DFT results

- Zr3TiSe8 in R-3m: HISS calculated smallest direct gap 0.939 eV
- Ge2Si3 in C2/c, (001) surface, 9.3 Å film, hydrogen-capped: LAK calculated smallest direct gap 2.389 eV
- B₂PSb in R3m, rhombohedral: LDA calculated smallest direct gap 1.530 eV
- scandium tantalate in P2/m, monoclinic, nanosheet, 1 layer: HSE06+D3(BJ) calculated smallest direct gap 5.184 eV
- Sc2Ag2SnS6 in C2/m: HSE06 calculated smallest direct gap 1.764 eV, hole effective mass mh* harmonically averaged over directions 0.674 m_e
- SnH₂F₂ in P2₁, monoclinic, nanosheet, 2 layers: HSE06+D3(BJ) calculated smallest direct gap 5.356 eV
- CuBiSeTe in R-3m, sheet, 1 layer: HSE06+D3 calculated smallest direct gap 0.997 eV
- KNa₂Sb in Fm3̄m, cubic, (110) slab, 13.6 Å film: HISS calculated smallest direct gap 1.142 eV [experimental value: KNa2Sb (cubic, AlCu2Mn type, Fm-3m): band gap 1.0 eV (p-type)]